Computed values

Crystal & System & Functional & Remark & Activation energy relative to the separately adsorbed reactants [eV] \\
\hline
the reaction NiH(tmeda)Cl* + H* → Ni(tmeda)Cl* + H2* on Al/Ni-terminated NiAl(110) & tmeda: tetramethylethylenediamine & rev-vdW-DF2 & this method missed its lab check; only an estimate, as no saddle converged; further bonds break past the saddle & 1.09 \\